monoclinic Ni₃Cd₂O₈ [C2/m, #12] was studied in r2SCAN+U, where its atomic volume equals 10.8 Å^3/atom.
cubic HfCoTe [F4̄3m, #216] was studied in r2SCAN, where its root mean square Fermi velocity equals 4.11 10⁵ m/s, its intraband plasma frequency for a-axis polarisation equals 4.18 eV, its b-axis plasma frequency equals 4.18 eV and its plasma frequency along the c axis equals 4.18 eV.
FeAuO2 [R-3m] was studied in r2SCAN+U, where its formation enthalpy equals -1.09 eV per atom.
Within Boltzmann equation in r2SCAN, cubic PdSi₆₄ [P4̄3m, #215] is found to have a ratio of maximum to minimum directional lattice thermal conductivity at room temperature from the Boltzmann transport equation with the r2SCAN functional of 1.00, a lowest principal lattice thermal conductivity at room temperature from the phonon Boltzmann equation with r2SCAN force constants of 7.82 W m-1 K-1, a r2SCAN Boltzmann-equation mean phonon linewidth relative to frequency at room temperature of 1.64 %, a lattice thermal conductivity (κ_xx + κ_yy + κ_zz)/3 at room temperature (r2SCAN, BTE) of 7.82 W m-1 K-1 and an isotropically averaged lattice contribution to the thermal conductivity for a crystallite size of 20 nm at room temperature (DFT, r2SCAN) of 5.7 W m-1 K-1.
Within r2SCAN, ZnSe [P42/mnm] is found to have a ρ_calc of 5.01 g/cm³ and an E_coh per atom of 2.80 eV per atom. Experimentally, ZnSe (F-43m) has a density of 5.27 g/cm³ (300 K) and a cohesive energy of 2.585 eV per atom (atomization energy per formula unit).
Within r2SCAN+U, orthorhombic WCu₂PbO₆ [Pbca, #61] is found to have a formation enthalpy of -1.46 eV per atom.
Within r2SCAN, rhombohedral Al₆Ge₄O₁₅ [R3, #146] is found to have a magnetic moment of 0.00 μB per atom.
a tetragonal GaZnBa₄N₄(001) slab [I4₁/amd, #141] was studied in r2SCAN+rVV10 (remark: perhaps lowered by a distortion), where its surface energy γ equals 0.65 J/m^2.
tetragonal CdMgBaAs₂ [P4/nmm, #129] was studied in HSE06+D3, where its calculated band gap E_g equals 0.89 eV.
monoclinic NbTiBaKO₆ [Pm, #6] was studied in r2SCAN, where its highest piezoelectric coupling k² for thickness-shear vibration equals 88.8 %.
Within r2SCAN, cubic Ga₇Fe₁₆Sc₆ [Fm3̄m, #225] is found to have a direction-averaged CLTE at room temperature (full QHA with r2SCAN) of 9.6 10⁻⁶/K, a fraction of the positive contribution to thermal expansion canceled by modes with negative Grüneisen parameters at room temperature (r2SCAN) of 7 % and a r2SCAN estimate of the isochoric thermal pressure slope dP_th/dT at high T of 3.21 MPa/K.
Within r2SCAN, stannite-type SnZnAg₂S₄ is found to have a maximum directional lattice thermal conductivity at room temperature from the Boltzmann transport equation with r2SCAN of 1.58 W m-1 K-1.
tetragonal Hg₄AuPt₃Sc₄ [P4mm, #99] was studied in r2SCAN, where its ρ_calc equals 13.03 g/cm³, its formation energy ΔE_cp relative to the most competing phases equals 28 meV per atom, its E_coh per atom equals 4.01 eV per atom and its density of states at the Fermi energy equals 0.29 per eV per atom.
Ag2VO2(AsO4) [P-1] was studied in the Bethe-Salpeter equation (on r2SCAN's bands), where its BSE-calculated electron–hole binding energy of the lowest-lying spin-singlet exciton equals 0.597 eV, its singlet–triplet exchange splitting of the lowest exciton equals 236.2 meV and its energy of the first non-dark singlet exciton relative to the lowest singlet equals 0.000 meV.
Within r2SCAN, tetragonal Al₅Cd₃Ac₂ [P4̄m2, #115] is found to have a shear modulus of 42 GPa and a Young's modulus E of 104 GPa.
Within r2SCAN, cubic In₂RhLi [Fm3̄m, #225] is found to have a ρ_calc of 8.35 g/cm³, an E_coh per atom of 3.45 eV per atom and a density of states at the Fermi energy of 0.348 per eV per atom.
Within r2SCAN, an orthorhombic PtIr₄OsTa₃Y₃Sb₆(101) slab [Pmm2, #25] (remark: may be polar) is found to have a surface energy γ of 1.64 J/m^2.
trigonal Si₄C₄O [P3̄m1, #164] was studied in r2SCAN, where its incompressibility equals 226 GPa.
Within HSE06, triclinic PtRb₆Ge₂S₈ [P1̄, #2] is found to have a calculated band gap E_g of 3.34 eV.
Within a learned potential, on a structure that the potential relaxed and DFT didn't, triclinic TaHg₄Bi₂F₁₂ [P1, #1] is found to have a volume of the MLFF-optimized structure without DFT optimization of 18.24 Å^3/atom, an energy of formation ΔE_f from a machine-learned interatomic potential at the geometry optimized with that potential rather than DFT of -2.163 eV per atom and an energy relative to competing phases from a machine-learning potential, on a geometry optimized with the potential but not with DFT of 51 meV per atom.
monoclinic ZrTe₃ [P2₁/m, #11] was studied in r2SCAN+D4, from the optical spectrum, where its plasma frequency of the Drude term equals 3.11 eV.
orthorhombic Pd₃ZnO₇ [Pnma, #62] was studied in r2SCAN, where its magnetic moment equals 0.00 μB per atom.
CuBeO2 [P42/mmc] (temperature: 300) was studied in Boltzmann equation in PET-OMat, on a structure that the potential relaxed and DFT didn't, where its directionally averaged lattice contribution to the thermal conductivity at room temperature (MLFF + BTE) equals 58.18 W m-1 K-1, its largest eigenvalue of the κ_l tensor at room temperature (MLIP + BTE) equals 66.07 W m-1 K-1, its lowest directional lattice thermal conductivity at room temperature from the Boltzmann transport equation with a machine-learning interatomic potential equals 42.41 W m-1 K-1, its lattice thermal conductivity anisotropy ratio κ_max/κ_min at room temperature (BTE, machine-learned potential) equals 1.56, its isotopically pure mean κ_L at room temperature (MLIP, BTE) equals 61.21 W m-1 K-1 and its MLIP-BTE average phonon linewidth normalized by frequency at room temperature equals 0.50 %.
Within r2SCAN+rVV10, trigonal C₂₉H₄ [P3̄m1, #164] is found to have a magnetic moment of 0.00 μB per atom.
Within r2SCAN, rhombohedral Sn₂PSe [R3̄m, #166] is found to have a magnetic moment of 0.00 μB per atom.
Tl2Te2O7 [Imma] was studied in r2SCAN, where its ρ_calc equals 7.98 g/cm³, its formation energy ΔE_cp relative to the most competing phases equals 101 meV per atom and its E_coh per atom equals 3.50 eV per atom.
a tetragonal VMg₄O₅(001) slab [I4/m, #87] was studied in r2SCAN+U, where its surface energy γ equals 1.15 J/m^2.
Within r2SCAN+U, tetragonal MnMg₄O₅ [I4/m, #87] (temperature: 300) is found to have a relative weight of four-phonon processes in the scattering of heat-conducting phonons at room temperature (r2SCAN+U Boltzmann transport) of 6.0 % and a Λ_50 (r2SCAN+U phonon BTE, 300 K) of 84.1 nm.
Within G₀W₀@r2SCAN, Pb2SnAs2 [R-3m] (start: r²SCAN) is found to have a G0W0 electron lifetime at 2 eV of 12.5 fs, an inelastic mean free path of electrons at 2 eV from one-shot GW of 15.6 nm, a G0W0 quasiparticle lifetime of holes 2 eV below the Fermi level of 9.7 fs, a G0W0 hole inelastic mean free path at 2 eV of 6.7 nm and an inelastic mean free path of electrons at 5 eV from one-shot GW of 2.5 nm.
Ba5Pd4S [P42/mmc] was studied in PBEsol, where its incompressibility equals 36 GPa.
MgMo2(OH)Te4Cl [P3m1] was studied in HSE06+D3, where its formation enthalpy equals -0.95 eV per atom.
Within r2SCAN, hexagonal CdNbTi₂B₄ [P6̄m2, #187] is found to have a calculated band gap E_g of 0.00 eV.